Simulation summary

| crystal | space group | system | method | remark | log10 of the vacancies per host atom needed to trap half of the Cl (100 °C) | log10 of the vacancies per host atom needed to trap half of the Cl (400 °C) | log10 of the vacancies per host atom needed to trap half of the Cl (800 °C) |
|---|---|---|---|---|---|---|---|
| ZrB2 | P6/mmm | Cl trapped at a vacancy of B | PBEsol on rescaled r2SCAN geometries | not checked against measurements | -92.6 | -51.7 | -32.8 |
| AlV2C | P6_3/mmc | Cl trapped at a vacancy of C | DFT (r2SCAN) | not checked against measurements | -28.8 | -16.1 | -10.2 |
| Al3Nb | I4/mmm | Cl trapped at a vacancy of Nb | r2SCAN+rVV10 on rescaled r2SCAN geometries | not checked against measurements | -64.9 | -36.0 | -22.5 |